Computed values

| Formula | Symmetry | Theory | Result |
|---|---|---|---|
| BaInO2Cl | #187 | r²SCANh | net magnetic moment μ 0.0 μ_B/atom |
| RbMnSe2 | #119 | r²SCAN+rVV10 | largest atomic magnetic moment 3.92 μB; μ_0M_s 0.42 T; absolute value of the spin polarization at E_F 100 %; energy change from FM to the most stable non-FM ordering 24 meV per magnetic atom |